amorphous SiO2 film surface with an areal OH density of 4.1/nm², trimethylindium adsorbed, simulation cell cross-section 1.45 nm² by HSE06-D3(BJ)//r2SCAN+rVV10 (remark: not checked against measurements; one patch of a glass that a learned potential made; the slab has a lower form) -> molecular adsorption energy, E(surface + molecule) − E(surface) − E(molecule) -0.80 eV
amorphous Ta2O5 film surface with an areal OH density of 4.7/nm², HfCl4 adsorbed on a full inhibitor layer of (dimethylamino)trimethylsilane (bound by SiMe3(NMe2) + H* → SiC3H9* + C2H7N; 3.9 per nm²), simulation cell cross-section 1.27 nm² by rev-vdW-DF2//r2SCAN+rVV10 (remark: not checked against measurements; one patch of a glass that a learned potential made; the slab has a lower form) -> molecular adsorption energy, E(surface + molecule) − E(surface) − E(molecule) -0.40 eV
AlN(0001) with 0.75 ML NH2 + 0.25 ML NH3 on the surface Al atoms, tetrakis(dimethylamido)hafnium adsorbed, simulation cell cross-section 1.00 nm² by rev-vdW-DF2//r2SCAN+rVV10 (remark: not checked against measurements; the polar slab has an unscreened field) -> molecular adsorption energy, E(surface + molecule) − E(surface) − E(molecule) -0.64 eV
W (110), bare, MoCl5 adsorbed on a full inhibitor layer of 1,2-ethanedithiol (bound by ethanedithiol → C2H4* + 2 S* + H2; 2.0 per nm²), less one molecule per cell,, simulation cell cross-section 1.48 nm² by rev-vdW-DF2//r2SCAN+rVV10 (remark: not checked against measurements; the inhibitors move aside, over an unknown barrier) -> molecular adsorption energy, E(surface + molecule) − E(surface) − E(molecule) -5.07 eV
a-Si3N4 with an areal density of 4.3 per nm² for NH2 and 4.3 per nm² for NH, (tert-butylimido)tris(dimethylamido)tantalum adsorbed, simulation cell cross-section 1.16 nm² by HSE06-D3(BJ)//r2SCAN+rVV10 (remark: not checked against measurements; crowded by its periodic images; one patch of a glass that a learned potential made; the slab has a lower form) -> molecular adsorption energy, E(surface + molecule) − E(surface) − E(molecule) -1.29 eV
Co (0001), bare, MoCl5 adsorbed on a full inhibitor layer of 3-hexyne (bound by hexyne → C6H9* + ½ H2; 3.4 per nm²), less one molecule per cell,, simulation cell cross-section 1.47 nm² by rev-vdW-DF2//r2SCAN+rVV10 (remark: not checked against measurements) -> molecular adsorption energy, E(surface + molecule) − E(surface) − E(molecule) -2.36 eV
Cu2O(100) with 5.6×10¹⁴ cm⁻² bridging OH (copper native oxide model), bis(ethylcyclopentadienyl)ruthenium adsorbed on a full inhibitor layer of bis(dimethylamino)dimethylsilane (bound by SiMe2(NMe2)2 + H* → SiC4H12N* + C2H7N; 1.4 per nm²), less one molecule per cell,, simulation cell cross-section 1.43 nm² by HSE06-D3(BJ)//r2SCAN+rVV10 (remark: not checked against measurements) -> molecular adsorption energy, E(surface + molecule) − E(surface) − E(molecule) -1.44 eV
amorphous HfO2 with 6.7 OH per nm², HfCl4 adsorbed on a full inhibitor layer of butylamine (bound by BuNH2 + OH* → C4H10N* + H2O; 4.2 per nm²), less one molecule per cell,, 1.19 nm² cell by HSE06-D3(BJ)//r2SCAN+rVV10 (remark: not checked against measurements; includes a rearrangement of the surface; one patch of a glass that a learned potential made) -> molecular adsorption energy, E(surface + molecule) − E(surface) − E(molecule) -2.23 eV